formula, space group, functional, frequency of the highest polar LO mode [cm-1]
ZnInAlO4, Cmcm, r²SCAN, 864
PbPdSiP4O14, #11, r²SCAN, 1269
CrAlIn2S6, #15, r2SCAN and PBEsol+U, 410
MnRb3F7, #127, r2SCAN+U and HSE06, 676
Ni4CaO8, #166, r2SCAN+U and HSE06, 677
Mg2GaCr3S8, R-3m, r2SCAN and HSE06, 417
SnSrSiO5, #15, r²SCAN, 981
YSiTe3, #162, r2SCAN and r2SCAN+rVV10, 361
Na10Be4Si4O17, P-43m, r²SCAN, 1060
BiNiO5As, #2, r2SCAN+U and HSE06, 886
CH5FO4PSc, #19, r2SCAN and r2SCAN+rVV10, 3665
CdBaO2, #62, r²SCAN, 483
trigonal ferric phosphate, -, r2SCAN+U and HSE06, 1175
brownmillerite Cr2Ca2O5, -, r2SCAN+U and HSE06, 784
Cr4MgCu2S8, #166, r2SCAN and HSE06, 420
half-Heusler BiNiLu, #216, r²SCAN, 187